Computed values

amorphous Y2Si2O7, reaction Si-O + NH3 → Si-NH2 + H-O of one molecule with one Si-O bond, at one 1.65 Å bond picked for a low product, with the attacked Si bonded to 4 O, and the leaving O to 1 Si and 2 Y at angles of 92° and 122° to the bond, in the product / r2SCAN+rVV10 (remark: a learned potential made the glass; other bonds change too) / distance of the departing oxygen atom from the attacked silicon atom 3.25 Å / r(Si_attacked–N_molecule) 1.74 Å / N(molecule)–H(transferred) distance 3.21 Å / leaving O–transferred H separation 0.97 Å
7 at.% F-doped silica glass (SiOF) modeled as Si36F8O68, reaction Si-O + HBr → Si-Br + H-O of one molecule with one Si-O bond, product state, one 1.63 Å Si–O bond chosen for a low-energy product, attacked Si bonded to 4 O, leaving O bonded to 2 Si at 128° to the reacting bond / r2SCAN+rVV10 (remark: the glass is a bond-switching model) / distance of the departing oxygen atom from the attacked silicon atom 3.38 Å / r(Si_attacked–Br_molecule) 2.21 Å / Br(molecule)–H(transferred) distance 5.39 Å / leaving O–transferred H separation 0.97 Å
methyl-terminated OSG (SiCOH) with Me/Si ≈ 0.33 (Si30C10O55H30 cell), reaction Si-O + H2S → Si-SH + H-O of one molecule with one Si-O bond, before reaction, molecule adjacent to a single bond of length 1.62 Å selected for low TS energy, target Si bound to 4 O, departing O bound to 2 Si with a bond angle of 122° / r2SCAN+rVV10 (remark: the glass is a bond-switching model) / distance of the departing oxygen atom from the attacked silicon atom 1.62 Å / r(Si_attacked–S_molecule) 4.50 Å / S(molecule)–H(transferred) distance 1.34 Å / leaving O–transferred H separation 4.56 Å